First-principles data

| Crystal | Symmetry | System | Theory | Remark | Result |
|---|---|---|---|---|---|
| V2Cr2Al5 | Immm | +2% biaxial strain in the (001) plane | DFT-r2SCAN | - | density of states within about 0.2 eV of the Fermi level 0.567 states/eV per atom; spin polarisation near the Fermi level -39.44 %; largest spin moment on one atom 3.304 μB; energy relative to the unstrained cell 12.35 meV/atom; mean in-plane stress, positive in tension 4.202 GPa |
| BaIrIn2 | Cmcm | at 3 GPa | OFR2 | - | density of states within about 0.2 eV of the Fermi level 0.454 states/eV per atom |
| monoclinic ZrNi₃Ge₂Si₂ | Pm | sheared by +1.8% between the [010] and [100] axes | DFT-PBEsol | - | density of states within about 0.2 eV of the Fermi level 0.424 states/eV per atom; energy relative to the unstrained cell 0.847 meV/atom; shear stress 1.104 GPa |
| cubic Mg₂Pd₆B | Fm3̄m | +3% uniaxial deformation along [110] | rev-vdW-DF2 | - | density of states within about 0.2 eV of the Fermi level 0.329 states/eV per atom |
| MoPd | Pmma | +4.5% biaxial strain in the (100) plane | DFT-r2SCAN | - | density of states within about 0.2 eV of the Fermi level 0.812 states/eV per atom; mean Fermi velocity 3.598 10⁵ m/s; energy relative to the unstrained cell 73.46 meV/atom; mean in-plane stress, positive in tension 15.36 GPa |
| orthorhombic NbCu₂ | Immm | - | HISS | doubtful | density of states within about 0.2 eV of the Fermi level 0.225 states/eV per atom; mean Fermi velocity 6.659 10⁵ m/s |
| tetragonal Ru₂NiSnSi₂ | P4/mmm | lattice parameters set to Ru₂NiGeSi₂ values | rMS-RPBEl | - | density of states within about 0.2 eV of the Fermi level 0.344 states/eV per atom |
| hexagonal Cu₃Al | P6₃/mmc | (101̄0) in-plane biaxial strain of -2.25% | r²SCAN-L | - | density of states within about 0.2 eV of the Fermi level 0.307 states/eV per atom |
| CaPdAg | Imma | - | DFT-HSE06 | - | density of states within about 0.2 eV of the Fermi level 0.271 states/eV per atom |
| TiSi3TaC5 | P3m1 | - | DFT (LDA) | - | density of states within about 0.2 eV of the Fermi level 0.308 states/eV per atom |
| tetragonal Y₂OsPt₃Si₄ | P4̄m2 | (001) in-plane biaxial strain of -1.2% | r²SCAN-L | - | density of states within about 0.2 eV of the Fermi level 0.317 states/eV per atom |
| tetragonal NpCuAsO | P4/nmm | - | DFT (LDA) | - | density of states within about 0.2 eV of the Fermi level 1.405 states/eV per atom; spin polarisation near the Fermi level 93.97 %; largest spin moment on one atom 2.692 μB |